| compound | symmetry | functional | electrons per atom (filled shells, In 5p) | electrons per atom (filled shells, Br 4p) | band centre from the valence band top (filled shells, Br 4p) [eV] |
|---|---|---|---|---|---|
| ordered Rb0.5K1.5InBr3 | C2/m, monoclinic | r2SCAN+rVV10 | 0.8 | 5.6 | -1.89 |